First-principles data

the gas-phase reaction AlH2(hmds) → AlH2 + hmds, hmds: bis(trimethylsilyl)amido by ωB97M(2)//PBE0-D3(BJ) (remark: not checked against measurements) -> bond dissociation energy at 298 K (as an enthalpy) 473.8 kJ/mol
interstitial H in amorphous In-Ga-Zn oxide (In:Ga:Zn = 10:1:1), 177-atom sample no. 6, Fermi level at the conduction band minimum, against ½H2 by HSE06 (relaxed in HSE06) (remark: a learned potential made the glass; the activation energy is too high, to judge by measurements) -> E$_f$ + E$_m$ (lowest formation energy, long-range migration barrier), q = +1 -0.18 eV
BaGa$_4$ in I4/mmm, r2SCAN-optimized geometry by LAK -> G/A (ballistic) across (001) 0.255 ×10¹⁵ S/m², G/A (ballistic) across (100) 0.415 ×10¹⁵ S/m², G/A (ballistic) across (110) 0.364 ×10¹⁵ S/m², G/A (ballistic) across (101) 0.399 ×10¹⁵ S/m², G/A (ballistic) across (111) 0.360 ×10¹⁵ S/m²
Al replacing Hf in the Ti$_3$AlC(001)/m-HfO$_2$(001)/Ti$_3$AlC(001) MIM stack, within the monoclinic HfO$_2$ layer, d = 5.2 Å from the electrode's outermost plane, interface 1, 7 O neighbours, 7.5×10¹³ cm^-2 by LAK (remark: one site in one model; not checked against measurements) -> defect formation energy with E$_F$ at the electrode's Fermi level, referenced to bulk fcc Al and hcp Hf 1.36 eV
unsupported (011) nanosheet comprising 8 cationic layers of orthorhombic Pca21-HfO$_2$, polar c axis, -3% in-plane biaxial strain, 1 OH⁻ on the P+ face and 1 H⁺ on the P− face per 35 Å² by r²SCAN+rVV10 (remark: not checked against measurements; it may have no barrier to the lower form; only metastable) -> effective coordination number (ECoN) of cation layer 7 from the positive polar face 6.9, effective coordination number (ECoN) of cation layer 8 from the positive polar face 5.4
EtOH adsorbed on bare bixbyite In2O3(111), molecularly adsorbed at 0.56 per nm² by r²SCAN+rVV10 -> shortest O(adsorbate)-In(surface) bond length 2.36 Å, closest H···O hydrogen-bonding contact from adsorbate O-H to the acceptor O 1.73 Å, largest change in O–H bond distance upon adsorption 0.040 Å, largest change in C–O bond distance upon adsorption 0.013 Å
the aqueous equilibrium [ScF4(H2O)2]⁻ + F⁻ ⇌ [ScF5(H2O)]²⁻ + H2O by DLPNO-CCSD(T)/CBS//B3LYP-D4 plus ωB97M-V/SMD solvation with no outer waters (remark: the same calculation in ωB97M-V/SMD missed its lab check; the method's mean absolute error on like measurements is 9.5 log units) -> log10 K$_{assoc}$ at T = 25 °C 11.5
H/Si(110) surface, H-covered everywhere but the reaction site, reaction Br* + H* → HBr(g) (recombinative desorption) at two bonded surface atoms (Si-Br and Si-H), 1.25 nm² supercell by rev-vdW-DF2//r²SCAN+rVV10 (remark: not checked against measurements) -> reaction energy with products at infinite separation 2.90 eV, pre-desorption reaction energy (to adsorbed products) 2.56 eV, desorption energy of the gaseous product 0.35 eV